{"formula": "wurtzite AlN", "sg": "P63mc", "case": "interstitial N, charge 0, spin 1/2, about Cs symmetry, nucleus: N with 1 N at 1.36 Å and 3 Al at 1.84 to 2.23 Å, part of the defect, 1.36 Å from the atom with the most spin", "xc": "PBEsol on HSE06 geometries", "¹⁴N isotropic hyperfine coupling constant [MHz]": 1.94, "b(¹⁴N) in A∥ = a + 2b [MHz]": 13.2, "¹⁴N quadrupole coupling constant e²qQ/h [MHz]": -3.98, "integrated spin magnetization in the atom's Voronoi volume [electrons]": 0.223}
{"formula": "CCHCHCHCHC adsorbed on Ru(10-15)", "xc": "rev-vdW-DF2", "remark": "this method missed its lab check", "E_form using CH₄ gas and H₂ gas as references [eV]": 4.26}
{"formula": "F-covered α-cristobalite SiO₂(101) (F coverage = 4.9 nm⁻²)", "case": "N atom (bonded to 2 C, and to Si of the surface) of intact adsorbed pyridine, areal coverage of 0.61 per square nanometer", "xc": "r2SCAN ΔSCF on r2SCAN+rVV10 geometries", "remark": "not checked against measurements", "core-level N 1s binding-energy shift (relative to N bonded to 2 C in gaseous pyridine) [eV]": 1.75, "initial-state part of the N 1s shift (relative to N bonded to 2 C in gaseous pyridine) [eV]": 2.68, "final-state (screening) part of the N 1s shift (relative to N bonded to 2 C in gaseous pyridine) [eV]": -0.93}
{"formula": "In-Ga-Zn oxide (amorphous, 5:1:6 metal atomic ratio)", "case": "In atom (with a share of the trapped electrons; neighbours O at 2.16, 2.23 and 2.25 Å; nearest metal Zn at 2.83 Å; 2.78 Å from the defect) at interstitial H (charge -1; as a hydroxyl; nearest metals Zn at 2.4 Å, Ga at 2.5 Å, Zn at 2.6 Å, In at 2.8 Å and In at 3.0 Å)", "xc": "HSE06 ΔSCF on r2SCAN geometries", "remark": "not checked against measurements; a learned potential made the glass; it may ionize in a larger cell; metals trap two of the electrons, and in HSE06 such forms are almost never as stable as charge +1; without the cell's charged background, about 0.2 eV higher per unit of positive charge", "In 3d core-level binding energy shift relative to the In average in the defect-free film [eV]": -0.48}
{"formula": "monoclinic HfO₂(-111) hydroxylated to 2.3 bridged and 2.3 terminal OH groups/nm²", "case": "surface Hf atom (bonded to 6 O, and to S of the adsorbate; 1.8 Å below the adsorbate-free surface's top heavy atom) beside intact adsorbed HexSH, areal coverage of 0.76 per square nanometer", "xc": "HSE06 ΔSCF on r2SCAN+rVV10 geometries", "remark": "its lab check passed, but had no case like this; less sure for a transition metal in a compound", "EB(Hf 4f7/2) − EB(substrate Hf 4f7/2) [eV]": 0.09}
{"formula": "the gas-phase dissociative electron attachment e⁻ + InMe(CF3) → In(CF3) + CH3⁻", "xc": "r2SCAN-D4//ωB97X-D3(BJ)", "remark": "not checked against measurements", "thermodynamic threshold (T = 0 K) [eV]": 1.09}
{"formula": "NiSi(010) slab with one As atom substituted at the Ni site 3.3 Å below its Ni/Si-terminated surface", "case": "c > a > b cell setting", "xc": "rev-vdW-DF2", "remark": "this method missed its lab check on pure metals", "ΔE for host + AsH₃(g) → host with As replacing one Ni + 3/2 H₂(g) + Ni(s, ferromagnetic) [eV]": 2.54, "solute segregation energy (zero at the corresponding site 5.0 Å deep, negative where this site is more stable) [eV]": -0.14}
{"formula": "TiN", "sg": "Fm-3m", "case": "Ni migration by the vacancy mechanism, on N's site, paired with a vacancy of N", "xc": "DFT (r2SCAN)", "Ni magnetic moment in the lowest-energy configuration [μ_B]": 0.0, "ground-state relaxation volume [Å^3]": 8.1, "shortest Ni-Ti distance in the lowest-energy state [Å]": 2.25}
{"formula": "Si (elemental silicon)", "sg": "Fd-3m", "case": "pulled along [111] under a steady isostatic pressure of 8 GPa, otherwise free to deform, stress and strain zeroed after pressurization", "xc": "DFT (r2SCAN)", "ε_trans (⊥ load, ⊥ [1-10]) at ε_axial = +15% [%]": -2.6, "ε_trans (⊥ load, ⊥ [1-10]) at ε_axial = +17.5% [%]": -2.9, "ε_trans (⊥ load, ⊥ [1-10]) at ε_axial = +20% [%]": -3.2, "ε_trans (⊥ load, ⊥ [1-10]) at ε_axial = +22.5% [%]": -3.7, "ε_trans (⊥ load, ⊥ [1-10]) at ε_axial = +25% [%]": -4.2, "ε_trans (⊥ load, ⊥ [1-10]) at ε_axial = +27.5% [%]": -4.7}
{"formula": "bare Co(0001)", "case": "reaction C6H6N* + H2O → aniline + OH* at a full inhibitor layer of aniline (bound by aniline → C6H6N* + ½ H2; 2.0 per nm²), 1.47 nm² cell", "xc": "r2SCAN+rVV10", "remark": "an unconfirmed saddle; the reference surface isn't in its lowest form; the saddle covers only part of the step; the top comes before the co-reactant splits", "lower bound on the imaginary frequency of the transition state [cm^-1]": 46}
{"formula": "low-density a-InGaZnO₄ model with ρ = 4.75 g·cm⁻³", "case": "In atom (neighbours O at 2.12, 2.13, 2.27 and 2.28 Å; nearest metal Ga at 3.02 Å; 3.41 Å from the defect) with the most spin in its sphere at an O vacancy holding one H (charge 0; as H on metal; the missing O was bonded to 2 In and 1 Ga; nearest metals Ga at 1.7 Å, In at 2.7 Å, Zn at 3.3 Å, Ga at 3.3 Å and In at 3.4 Å)", "xc": "DFT (r2SCAN)", "remark": "not checked against measurements; a learned potential made the glass; this method's Ga and In couplings were 30 to 70% too small in two measured radicals; the isotropic part lacks core polarization", "A_iso(¹¹⁵In) [MHz]": 6996, "smallest-magnitude principal value of the ¹¹⁵In hyperfine tensor [MHz]": 6894, "middle eigenvalue of the In-115 hyperfine matrix (ordered by magnitude) [MHz]": 6898, "strongest principal hyperfine coupling to the indium-115 nucleus [MHz]": 7197}
{"formula": "AbA/BcB/AbA/BaB-stacked 4L MoSe₂", "case": "stacking sequence read from the bottom up, capital letters denote anions", "xc": "HSE06 on r2SCAN+rVV10 geometries", "remark": "not checked against measurements", "CBM weight on layer 1 from the bottom [%]": 10, "CBM weight on layer 2 from the bottom [%]": 26, "CBM weight on layer 3 from the bottom [%]": 42, "CBM weight on layer 4 from the bottom [%]": 22}
{"formula": "ligand-transfer intermediate in the gas-phase reaction Nb(CH₃O)₅ + AlH₃ → NbH(CH₃O)₄ + AlH₂(CH₃O)", "case": "spin multiplicity 1, containing both the breaking and the forming bonds", "xc": "ωB97X-D3(BJ)", "scissile Nb–O bond distance [Å]": 2.16, "Nb-O MBO (bond broken on reaction)": 0.38, "scissile Al–H bond distance [Å]": 1.69, "Al-H MBO (bond broken on reaction)": 0.55, "r_Nb–H (bond formed during the reaction) [Å]": 2.03, "MBO of the Nb–H bond that forms in the reaction": 0.41}
{"formula": "gas-phase dissociation MoO2Cl2(NMe3) → MoO2Cl2 + NMe3", "xc": "B2GP-PLYP-D3(BJ)//ωB97X-D3(BJ)", "remark": "not checked against measurements", "BDE at 0 K [eV]": 1.00}
{"formula": "Cu self-diffusion along the Σ7 (111) twist grain boundary in fcc Cu", "xc": "DFT (PBEsol)", "remark": "the same calculation in r2SCAN missed its lab check", "activation energy for diffusion along [3-2-1] (including any defect formation energy) [eV]": 1.51, "activation energy for diffusion along [14-5] (including any defect formation energy) [eV]": 1.51, "minimum activation energy over directions, referenced to bulk diffusion [eV]": -0.56}
{"formula": "In-Ga-Zn oxide (amorphous, 4:2:3 metal atomic ratio)", "case": "Ga atom (bonded to 4 O at 1.85 to 1.87 Å), undefected host, quenched structure no. 4", "xc": "DFT (r2SCAN)", "remark": "such values missed their lab check; a learned potential made the glass", "C_Q(⁷¹Ga) [MHz]": 39.8, "electric field gradient asymmetry parameter": 0.11}
{"formula": "gas-phase electron-impact dissociative ionization e + HC₃N → CHCC⁺ + N + 2e", "case": "parent molecule: cyanoacetylene", "xc": "CCSD(T)//ωB97X-D3(BJ)", "thermodynamic threshold (T = 0 K) [eV]": 17.36}
{"formula": "In-Ga-Zn oxide (amorphous, 1:3:6 metal atomic ratio)", "case": "Ga atom (bonded to 4 O; 3.37 Å from the defect) at an O vacancy holding one H (charge +1; as H on metal; the missing O was bonded to 1 In, 1 Ga and 1 Zn; nearest metals Ga at 2.0 Å, Zn at 2.3 Å, In at 2.7 Å, Zn at 3.3 Å and Zn at 3.5 Å)", "xc": "DFT (r2SCAN)", "remark": "not checked against measurements; a learned potential made the glass; includes a lasting rearrangement of the glass; without the cell's charged background, about 0.2 eV higher per unit of positive charge; with the core hole its sign may differ", "initial-state Ga 1s core-level binding energy shift relative to the Ga average in the defect-free film [eV]": -0.40, "defect-induced initial-state shift in the Ga 1s binding energy of the same atom [eV]": 0.09}
{"formula": "hydroxylated monoclinic ZrO2(-111), with 4.5 bridging OH per nm²", "case": "reaction MoCp2H2 → MoH(C5H5)2* + H* (MoCp2H2 = bis(cyclopentadienyl)dihydridomolybdenum), 1.33 nm² cell", "xc": "optB88-vdW//r2SCAN+rVV10", "remark": "r2SCAN+rVV10 missed its lab check on barriers", "transition-state level, with the zero of energy at the separated reactants [eV]": 1.19}
{"formula": "Ti-substituted Pbca Hf₀.₅Zr₀.₅O₂ (antipolar orthorhombic), Ti/(all cations) = 6.25%", "case": "epitaxial constraint: polar phase (111), biaxial strain +1%, orientation of lowest energy for this phase, 1 SQS, Hf₁₅Zr₁₅Ti₂O₆₄", "xc": "r2SCAN+rVV10", "mean Bader net atomic charge on titanium [e]": 2.35, "mean Bader net atomic charge on hafnium [e]": 2.73, "mean Bader net atomic charge on zirconium [e]": 2.69, "mean Bader net atomic charge on oxygen [e]": -1.34}
{"formula": "a-Si₃N₄ surface bearing 4.3 NH₂ groups and 4.3 NH groups per nm²", "case": "SiH3(NSi2H6) adsorbed, surface cell area 1.16 nm²", "xc": "r2SCAN+rVV10", "remark": "not checked against measurements; one patch of a glass that a learned potential made; the slab has a lower form", "molecular E_ads, negative for exothermic adsorption [eV]": -0.69}
{"formula": "bare anatase TiO2(001)", "case": "etch step *TiF + HF(g) → *TiF-F + H (on 1 OH) (HF splitting its H-F bond; once the site has reacted with 1 HF), 1.28 nm² cell", "xc": "r2SCAN+rVV10", "QTAIM charge of the reacting O atom in the transition state [e]": -1.18, "QTAIM charge of the reacting Ti atom in the transition state [e]": 2.35, "QTAIM charge of the reacting F atom in the transition state [e]": -0.76, "QTAIM charge of the reacting H atom in the transition state [e]": 0.74}
{"formula": "the gas-phase reaction Si(OiPr)4 + H2O → Si(OH)(OiPr)3 + iPrOH", "xc": "r2SCAN-D4//PBE0-D3(BJ)", "remark": "not checked against measurements", "reaction enthalpy ΔHr at T = 298 K [kJ mol⁻¹]": 6.9}
{"formula": "cuprite red copper oxide", "case": "interstitial H neighboring a vacancy on the Cu sublattice, charge 0, atom: O with 3 Cu at 1.85 Å, 1.3 Å from the defect", "xc": "r2SCAN ΔSCF", "remark": "such values missed their lab check", "ΔBE(O 1s) vs. defect-free bulk [eV]": -0.70, "O 1s BE shift due to initial-state effects, relative to the perfect lattice [eV]": -0.62, "final-state term of the O 1s CLS (referenced to the defect-free bulk) [eV]": -0.08}
{"formula": "Pt/PtSi(011), Si-terminated, axes b < a < c", "case": "supercell area of 1.58 nm²", "xc": "rev-vdW-DF2", "remark": "the surface itself rearranges; at best metastable in rev-vdW-DF2; lies above a mixture of thinner and denser layers in rev-vdW-DF2", "work function of the adsorbate-covered surface at 5.1 per nm² [eV]": 5.22, "mean net charge per adsorbate from Bader analysis, coverage 5.1 per nm² [e]": -0.59}
{"formula": "gas-phase reaction [BaCl2]2 → 2 BaCl2", "xc": "a collision-limit estimate on CCSD(T)//PBE0-D3(BJ)", "remark": "not checked against measurements", "maximum possible log10 k∞ at 200 °C, k∞ in s⁻¹": -7.3, "maximum possible log10 k∞ at 300 °C, k∞ in s⁻¹": -2.7, "maximum possible log10 k∞ at 400 °C, k∞ in s⁻¹": 0.4}
{"formula": "aqueous oxidation of the Si-H bond of Si(NH2)3-H (a cluster model of hydrogen-rich nitride or polysilazane) by peracetic acid", "case": "3 additional explicit water molecules, 1 M etchant, stepwise oxidation", "xc": "r2SCAN-D4/SMD//B3LYP-D4", "remark": "this method missed its lab check; the vibrations don't confirm a saddle", "G_rel of the 1st TS (forming Si–O bond, 25 °C, zero at separated reactants) [kJ mol⁻¹]": 17.2}
{"formula": "a-Al₂O₃ with an OH site density of 7.2 sites/nm²", "case": "reaction O-[C6H15Si]* + MoCl5 → O-MoCl4* + [C6H15Si]Cl at a full inhibitor layer of butyl(dimethylamino)dimethylsilane (bound by SiMe2(nBu)(NMe2) + H* → SiC6H15* + C2H7N; 2.7 per nm²), surface cell area 1.11 nm²", "xc": "HSE06-D3(BJ)//r2SCAN+rVV10", "remark": "not checked against measurements; one patch of a glass that a learned potential made; the separated products may be too high; the slab has a lower form", "overall reaction energy, separated reactants to separated products [eV]": -0.52}
{"formula": "beta-ZrF₄ (-111)", "case": "reaction Zr* + 4 F* + pyridine(g) → Zr vacancy + ZrF4(py)(g) (py = pyridine) at a top Zr atom (originally bonded to 6 F), 1.80 nm² supercell", "xc": "r2SCAN+rVV10", "remark": "not checked against measurements", "ΔE_rxn per atom removed (overall reaction) [eV]": 1.61}
{"formula": "atomic hydrogen adsorbed as a layer on Al-terminated RuAl(100)", "case": "supercell area of 1.07 nm²", "xc": "rev-vdW-DF2", "remark": "lies above a mixture of thinner and denser layers in rev-vdW-DF2", "work function of the adsorbate-covered surface at 14.9 per nm² [eV]": 5.46, "mean net charge per adsorbate from Bader analysis, coverage 14.9 per nm² [e]": -0.54}
{"formula": "a-SiC:H (42 at.% H, Si₄₀C₄₄H₆₀)", "case": "reaction Si-C + H2O → Si-OH + H-C of one molecule with one Si-C bond, at a 1.86 Å scissile bond chosen as representative, where the attacked silicon has 1 H and 3 C ligands and the leaving carbon binds 4 Si, its other bonds at 95°, 104° and 109° to this one", "xc": "r2SCAN on r2SCAN+rVV10 geometries", "remark": "barely checked against measurements; the glass is a bond-switching model; probably about 0.2 eV too low, to judge by coupled cluster on molecules", "transition-state energy relative to the gas-phase molecule and pristine glass [eV]": 2.57, "barrier height from the molecule's lowest-energy configuration adjacent to the bond [eV]": 2.64}
{"formula": "4H-SiC", "sg": "P63mc", "case": "Te on C's site, 4H polytype, quasi-cubic (k) C site, charge +2, no free-carrier scattering, 1e20 defects/cm³, averaged over directions", "xc": "HSE06 (partly with r2SCAN force constants) + T-matrix and Boltzmann transport", "remark": "the same calculation in r2SCAN missed its lab check on dopants that give free carriers; the defect's scattering is probably a little low; from a small supercell, whose images affect the defect strongly", "κ_lat at 300 K with boundary scattering (L = 20 nm) [W/(m K)]": 24.1, "κ_lat at 300 K with boundary scattering (L = 100 nm) [W/(m K)]": 48.9, "κ_lat at 300 K with boundary scattering (L = 1000 nm) [W/(m K)]": 76.6}